Calculated properties

At the r²SCAN level, Sc₄Pt₃Ge [R3̄m, rhombohedral] shows a Re εr at 633 nm wavelength of -2.1 and an ε2 at 633 nm of 8.8. At the r²SCAN level, InSn₂ [I4/mmm, tetragonal] shows a Re εr at 633 nm wavelength of -43 and an ε2 at 633 nm of 28. According to r²SCAN, Ni₂Al [C2/m, monoclinic] has a Re εr at 633 nm wavelength of -8.1 and an ε2 at 633 nm of 19. According to r²SCAN, TiNb₃ [P4/mmm, tetragonal] has a Re εr at 633 nm wavelength of -4.8 and an ε2 at 633 nm of 15. At the r²SCAN level, Mg2Ti2Ir3 [R-3m] shows a Re εr at 633 nm wavelength of 3.6 and an ε2 at 633 nm of 16. According to r²SCAN, Ti3CrCo2 [Cmmm] has a Re εr at 633 nm wavelength of 7.2 and an ε2 at 633 nm of 24. At the r²SCAN level, CaCu₂GaAl [Imm2, orthorhombic] shows a Re εr at 633 nm wavelength of -12 and an ε2 at 633 nm of 9.6. According to r²SCAN, CrNi₂Ir [P4/mmm, tetragonal] has a Re εr at 633 nm wavelength of -2.0 and an ε2 at 633 nm of 43. At the r²SCAN level, SrMg₃Ga₂ [C2/m, monoclinic] shows a Re εr at 633 nm wavelength of -3.7 and an ε2 at 633 nm of 23. According to r²SCAN, Sc₅SeS₅ [C2/m, monoclinic] has a Re εr at 633 nm wavelength of 0.26 and an ε2 at 633 nm of 1.6. At the r²SCAN level, Y₂TaPt₉ [P4/mmm, tetragonal] shows a Re εr at 633 nm wavelength of 23 and an ε2 at 633 nm of 32. According to r²SCAN, Zr₂TaRu₅Si₂ [P4/mbm, tetragonal] has a Re εr at 633 nm wavelength of 20 and an ε2 at 633 nm of 23. According to r²SCAN, Pd₂PtZn₅ [I4/mmm, tetragonal] has a Re εr at 633 nm wavelength of -15 and an ε2 at 633 nm of 8.5. According to r²SCAN, La₂Zn₃Ga₅ [P4̄m2, tetragonal] has a Re εr at 633 nm wavelength of -4.6 and an ε2 at 633 nm of 29. At the r²SCAN+rVV10 level, Ba2SrPd [Immm] shows a Re εr at 633 nm wavelength of -3.8 and an ε2 at 633 nm of 8.6. According to r²SCAN, La₂FeN₂ [I4/mmm, tetragonal] has a Re εr at 633 nm wavelength of 4.0 and an ε2 at 633 nm of 5.9. According to r²SCAN, B2 TiOs [Pm3̄m, cubic] has a Re εr at 633 nm wavelength of 39 and an ε2 at 633 nm of 27. At the r²SCAN level, KZnIn₆ [P4/mmm, tetragonal] shows a Re εr at 633 nm wavelength of -7.8 and an ε2 at 633 nm of 19. According to r²SCAN, Ca₈CuIn₂ [C2/m, monoclinic] has a Re εr at 633 nm wavelength of -6.5 and an ε2 at 633 nm of 11. According to r²SCAN, Sr₃Pd₂Au₂Ge₄ [Immm, orthorhombic] has a Re εr at 633 nm wavelength of -5.6 and an ε2 at 633 nm of 10. According to r²SCAN, Ba2Ag5Ga4 [Fmmm] has a Re εr at 633 nm wavelength of -8.3 and an ε2 at 633 nm of 16. According to r²SCAN, ScRu4ZnGa2 [P4/mmm] has a Re εr at 633 nm wavelength of -0.57 and an ε2 at 633 nm of 11. At the r²SCAN level, V₆MnNi [Pm3̄, cubic] shows a Re εr at 633 nm wavelength of -11 and an ε2 at 633 nm of 35. At the r²SCAN level, Nb₂AlB₆ [P6/mmm, hexagonal] shows a Re εr at 633 nm wavelength of -1.9 and an ε2 at 633 nm of 25.